DFT results

At the r2SCAN+rVV10 with PBEsol's Born charges and ε∞ level, Ruddlesden-Popper-type Ba5Hf4O13 (stress-free, space group I4/mmm, the ideal Ruddlesden-Popper cell's axes a ≤ b, single domain at 0 K and fixed strain) shows an a-axis static dielectric constant of 32.9, a static dielectric constant along b of 32.9 and a c-axis static κ of 24.9.